## otherwise H-passivated Si(110) surface, reaction BCl3(g) → BCl2* + Cl* (dissociative adsorption) at two bonded surface atoms (bare Si and bare Si), cell cross-section 1.25 nm² parallel to the surface
HSE06-D3(BJ)//r2SCAN+rVV10 with a ωB97M-V cluster correction results
remark: not checked against measurements
reactant adsorption energy (negative if bound): -0.46 eV
energy of the product relative to the separated reactants: -2.41 eV